We ran r2SCAN on HSE06 geometries on the (Ga_i–Cd_Ga) defect complex in wurtzite GaN (P63mc) (charge +1, spin 1/2, about Cs symmetry, nucleus: N with 4 Ga at 1.94 to 1.97 Å, 2.79 Å from the atom with the most spin) (remark: this charge is never the stable one) and found that its quadrupole coupling eQVzz/h of ¹⁴N is 0.63 MHz and its net spin on the atom (in its Voronoi cell) is 0.065 electrons.
We ran r2SCAN on HSE06 geometries on Ge on Al's site next to Hf on Al's site in wurtzite AlN (P63mc) (charge +1, spin 1/2, about C1 symmetry, nucleus: N with 2 Al at 1.87 to 1.88 Å, 1 Ge at 1.94 Å and 1 Hf at 2.05 Å, 1.94 Å from the atom with the most spin) (remark: this charge is never the stable one; the sign means little, as η is near 1) and found that its quadrupole coupling eQVzz/h of ¹⁴N is 1.71 MHz.